compound; functional; remark; thermochemical threshold energy at 0 K [eV]
the gas-phase dissociative ionization e⁻ + SnFBr → SnF + Br⁺ + 2 e⁻; r²SCAN-D4//ωB97X-D3(BJ); not checked against measurements; 15.38
gas-phase dissociative ionization e⁻ + ZnEtPh → ZnEt⁺ + Ph + 2 e⁻; r²SCAN-D4//ωB97X-D3(BJ); not checked against measurements; 10.31
gas-phase EI fragmentation MoOClBr + e⁻ → [MoOBr]⁺ + Cl + 2e⁻; PBE0-D3(BJ)//ωB97X-D3(BJ); not checked against measurements; 12.60
the gas-phase dissociative electron attachment e⁻ + WO2(NEtMe)2 → WO(NEtMe)2⁻ + O; B2GP-PLYP-D3(BJ)//ωB97X-D3(BJ); not checked against measurements; 7.12
Cl-loss channel forming CH3⁻ in DEA to gaseous CH3Cl; ωB97M-V//ωB97X-D3(BJ); not checked against measurements; 3.53
O⁻ formation from gaseous Hf(O)H by electron-induced ion-pair dissociation, leaving HfH⁺; B2GP-PLYP-D3(BJ)//ωB97X-D3(BJ); not checked against measurements; 13.32
formation of the CO⁺/GaH3⁻ ion pair in electron collisions with free GaH3(CO) molecules; CCSD(T)//ωB97X-D3(BJ); not checked against measurements; 13.99
the gas-phase dissociative ionization e⁻ + ZrF(OH)2 → ZrF(OH)⁺ + OH + 2 e⁻; CCSD(T)//ωB97X-D3(BJ); not checked against measurements; 12.49